With HSE06, we obtain for Ni_Al in Al7BN8 (space group Cm) (alloy with ordered site occupancy, 4b crystallographic site with 4 adjacent nitrogen atoms, 1.90 Å away on average) (remark: less sure for a partly filled d or f shell; a charge may not be stable; the carriers may be the host's own; the host's gap may be too narrow; this method missed its lab check) a triple acceptor level (-2/-3) above Ev of 5.04 eV and a triple acceptor level (-2/-3) below Ec of 0.01 eV. Calculations on As_Si-S_C in 4H-silicon carbide (space group P6_3mc) (ground-state configuration in each charge state) with DD-r²SCAN (remark: the pair may not be bound; not checked against measurements) yield a double donor level (+2/+1) above Ev of 1.59 eV, a shift per unit pressure of the (+2/+1) defect level measured from the valence band edge, ET − EV of 8 meV/GPa and a linear pressure coefficient of E_CBM − ε(+2/+1) of -5 meV/GPa. With DD-RSH-CAM, we obtain for interstitial Cu in Zn2SnO4 (space group P4122) (remark: a lower state may be missing; less sure for a partly filled d or f shell; the host's gap may be too wide; this method missed its lab check) a double donor level (+2/+1) above Ev of 3.98 eV and a double donor level (+2/+1) below Ec of 0.80 eV. Calculations on Cu_Al in sapphire (aluminum oxide) (spin magnetic moments of 1 and 0 μB in charge states -1 and -2, respectively) with HISS (remark: this method missed its lab check) yield a double acceptor level (-1/-2) above Ev of 5.66 eV and a double acceptor level (-1/-2) below Ec of 3.78 eV.